{"compound": "SiN2", "space_group": "Pa-3", "system": "Ru substituting for Si, 12.5% Ru", "method": "r2SCAN", "total spin magnetic moment of the cell [μB]": 2}
{"compound": "SrAuSi", "space_group": "P3m1, no. 156", "system": "neutral Si vacancy (V_{Si}), 54-atom cell", "method": "r2SCAN+D4+SOC", "near-Fermi-level density of states (DOS, window half-width ≈ 0.4 eV) [states/eV per atom]": 0.478}